Computed values

- Pd5SnSi (P4/mmm), Ge substituting for Si, 1 in 4: r2SCAN electronic DOS in a window of about ±0.4 eV centered on the Fermi energy 0.200 states/eV per atom
- hexagonal As4 Ca1 Pd6 (#187), neutral palladium monovacancy (VPd) (11-fold site), periodic cell with 33 atoms: PBEsol electronic DOS in a window of about ±0.4 eV centered on the Fermi energy 0.521 states/eV per atom
- tetragonal Ge1 P1 Ru2 Y1 (#107), neutral ruthenium monovacancy (VRu), periodic cell with 25 atoms: r2SCAN electronic DOS in a window of about ±0.4 eV centered on the Fermi energy 0.417 states/eV per atom
- indium monoantimonide-IV (#63): r2SCAN (remark: doubtful: it relaxed to a cell whose proportions differ from the given one's by over 8%) electronic DOS in a window of about ±0.4 eV centered on the Fermi energy 0.386 states/eV per atom
- hexagonal Cu1 In1 Sc1 (#194): LDA electronic DOS in a window of about ±0.4 eV centered on the Fermi energy 0.723 states/eV per atom
- Co3Sn2 (R-3m): SOGGA electronic DOS in a window of about ±0.4 eV centered on the Fermi energy 1.371 states/eV per atom, spin polarisation of the electronic states near the Fermi level -47.97 %, highest spin magnetic moment among all atomic sites 0.804 μB
- tetragonal As1 Cu3 Se4 (#121), iridium-for-copper substitution (IrCu) (site 2 of 2), 1-in-12 replacement: N12 electronic DOS in a window of about ±0.4 eV centered on the Fermi energy 0.393 states/eV per atom
- tetragonal C1 N1 O2 Y4 (#139), neutral nitrogen monovacancy (VN), periodic cell with 32 atoms: PBEsol electronic DOS in a window of about ±0.4 eV centered on the Fermi energy 0.244 states/eV per atom
- W2Mo7Pt3 (Pm): r2SCAN electronic DOS in a window of about ±0.4 eV centered on the Fermi energy 0.769 states/eV per atom
- monoclinic Al9 Ga1 Mn3 (#8), near configuration: PBEsol electronic DOS in a window of about ±0.4 eV centered on the Fermi energy 0.521 states/eV per atom, spin polarisation of the electronic states near the Fermi level 7.77 %, net spin magnetic moment per cell 4.059 μB, highest spin magnetic moment among all atomic sites 0.872 μB, pair interaction energy (negative = attractive) -0.132 eV
- monoclinic Ga1 Ni2 S3 (#9), neutral gallium antisite on the nickel site (GaNi) (site 2 of 2), periodic cell with 36 atoms: WC electronic DOS in a window of about ±0.4 eV centered on the Fermi energy 0.717 states/eV per atom
- Ru4Ir5Co3 (P3m1), Cu substituting for Ru (site 1 of 4), 8.33% Cu: HSE06 electronic DOS in a window of about ±0.4 eV centered on the Fermi energy 0.641 states/eV per atom, spin polarisation of the electronic states near the Fermi level 3.40 %, net spin magnetic moment per cell 20.56 μB, highest spin magnetic moment among all atomic sites 2.332 μB
- tetragonal Sb1 Sc5 Te4 (#87), sulfur-for-tellurium substitution (STe), 1-in-12 replacement: HSE06 electronic DOS in a window of about ±0.4 eV centered on the Fermi energy 0.444 states/eV per atom
- monoclinic Au4 Cu1 (#12), neutral hydrogen at an interstitial site (Hᵢ), periodic cell with 30 atoms: r²SCAN+SOC electronic DOS in a window of about ±0.4 eV centered on the Fermi energy 0.272 states/eV per atom
- orthorhombic Al1 Pd1 Pt2 (#69), neutral palladium antisite on the platinum site (PdPt) (12-fold site), periodic cell with 32 atoms: r2SCAN electronic DOS in a window of about ±0.4 eV centered on the Fermi energy 0.527 states/eV per atom
- monoclinic barium iridium trioxide (#12): LDA electronic DOS in a window of about ±0.4 eV centered on the Fermi energy 0.510 states/eV per atom